Relaxed structures from a DFT study of the gas-phase oxidative addition IrH(CO)3 + HI → IrH2I(CO)3

They can include metastable forms and fragments. Learned potentials proposed many of the starting structures.

A free molecule (3 C, 2 H, 1 I, 1 Ir and 3 O atoms, singlet), relaxed in ωB97X-D3(BJ):
10
pbc="F F F"
Ir 0.171 -0.145 0.039
C -0.9 -1.76 -0.039
O -1.475 -2.731 -0.108
C -1.288 1.079 0.642
O -2.114 1.773 0.98
C 1.582 1.184 -0.004
O 2.443 1.915 -0.052
H 1.356 -1.139 -0.42
H 0.608 -0.532 1.53
I -0.383 0.357 -2.568
